- As2Ba3O2Zn2 (R-3m, #166): r2SCAN theoretical Kane energy at the minimum direct band gap 9.70 eV, theoretical offset of the absorption edge above Eg 0.05 eV
- cubic BaO3Sn (Pm-3m, #221): r2SCAN theoretical Kane energy at the minimum direct band gap 5.68 eV
- CuKSe3Zr (Cmcm, #63): r²SCAN+rVV10 theoretical Kane energy at the minimum direct band gap 0.20 eV
- YGaS2 (R3m): r2SCAN theoretical Kane energy at the minimum direct band gap 1.30 eV
- ClISn (Pnma, #62): r²SCAN+rVV10 theoretical Kane energy at the minimum direct band gap 0.43 eV
- AuCl3Rb (C2/m, #12): r²SCAN+rVV10 theoretical Kane energy at the minimum direct band gap 2.91 eV
- NaO3RbTi (C2/c, #15), gap: G0W0, wavelength: 589, thickness: 500: r²SCAN+rVV10 theoretical Kane energy at the minimum direct band gap 0.57 eV
- CKNO (Ima2, #46), gap: HSE06, wavelength: 589, thickness: 500: r2SCAN theoretical Kane energy at the minimum direct band gap 0.04 eV
- AuKPo (Pmma, #51), gap: HSE06, wavelength: 589, thickness: 500: PBEsol theoretical Kane energy at the minimum direct band gap 0.00 eV
- rhombohedral GeSe (R3m, #160): r2SCAN theoretical Kane energy at the minimum direct band gap 1.20 eV
- Ag2BaS2 (R-3m, #166): r²SCAN+rVV10 theoretical Kane energy at the minimum direct band gap 3.98 eV, theoretical offset of the absorption edge above Eg 0.19 eV
- K34Cd5SiO24 (P31m): r2SCAN theoretical Kane energy at the minimum direct band gap 1.61 eV
- Ca2BCF3 (P4/mbm): r²SCAN+rVV10 theoretical Kane energy at the minimum direct band gap 0.00 eV
- InK3P2 (Ibam, #72): r²SCAN+rVV10 theoretical Kane energy at the minimum direct band gap 0.00 eV
- SSeTh (Pnma, #62): r²SCAN+rVV10 theoretical Kane energy at the minimum direct band gap 0.00 eV
- GeInSe (R-3m, #166): r²SCAN+rVV10 theoretical Kane energy at the minimum direct band gap 2.85 eV, theoretical offset of the absorption edge above Eg 0.47 eV
- BaHgO2 (R-3m): r2SCAN theoretical Kane energy at the minimum direct band gap 0.00 eV
- KGeSiH (P3m1): r2SCAN theoretical Kane energy at the minimum direct band gap 13.53 eV, theoretical offset of the absorption edge above Eg 0.05 eV
- AlGeO3 (P-31m): r²SCAN+rVV10 theoretical Kane energy at the minimum direct band gap 3.67 eV
- AsBaLi (P63/mmc, #194): r²SCAN+rVV10 theoretical Kane energy at the minimum direct band gap 3.23 eV
- Cs2VOF5 (I4mm), gap: HSE06, wavelength: 247, thickness: 500: r2SCAN theoretical Kane energy at the minimum direct band gap 0.00 eV
- InSnF3 (R3m): r2SCAN theoretical Kane energy at the minimum direct band gap 8.43 eV
- Na2MgSnTe4 (Pc): r²SCAN+rVV10 theoretical Kane energy at the minimum direct band gap 0.01 eV, theoretical offset of the absorption edge above Eg 0.37 eV
- LiZnN (F-43m): r2SCAN theoretical Kane energy at the minimum direct band gap 6.77 eV, theoretical offset of the absorption edge above Eg 0.07 eV